Within HSE06 on r2SCAN geometries, an H atom (neighbours Zn at 1.59 Å (which has 4 O), In at 2.15 Å (4 O); nearest O at 2.61 and 2.62 Å) at interstitial H (charge -1; as H on metal; nearest metals Zn at 1.6 Å, In at 2.1 Å, Zn at 2.8 Å, In at 3.0 Å and Ga at 3.3 Å) in amorphous InGaZnO4 (remark: such values missed their lab check, which had only other elements; a learned potential made the glass; usually not the lowest form at this charge) is found to have a C_Q(²H) of 0.067 MHz and a η_Q of 0.18.